Computed values

*IrF6 → *IrF5 + *F on C2H5*-precovered Ir(111), 4.8 C2H5* nm⁻², in-plane cell area 1.03 nm² by rev-vdW-DF2 → Ir-F distance in the transition state (breaking bond) 2.58 Å, magnitude of the transition state's imaginary frequency (rigid slab) 112 cm-1, net Bader charge on the adsorbate in the transition state -1.69 e, zero-point correction to the forward barrier -0.01 eV
reaction IrF6* → IrF5* + F* on Si-terminated IrSi(011) (axes b < a < c) precovered with 7.6 Si per nm², in-plane cell area 1.57 nm² by rev-vdW-DF2 (remark: the surface itself rearranges; further bonds break past the saddle) → Ir-F distance in the transition state (breaking bond) 2.44 Å, magnitude of the transition state's imaginary frequency (rigid slab) 165 cm-1, net Bader charge on the adsorbate in the transition state -2.61 e, zero-point correction to the forward barrier -0.03 eV